rSCAN predicts that MoSi2-type OsAl₂ has a computed direct band gap of 1.462 eV.
HSE06 gives the (112̄0) facet of SrMg₂H₆ (P3̄1m, No. 162) (film 10.2 angstroms in thickness) (remark: doubtful: the cells may differ in a second way, such as a distortion that only some of them made, so their differences needn't come from the stated change) a computed direct band gap of 3.969 eV.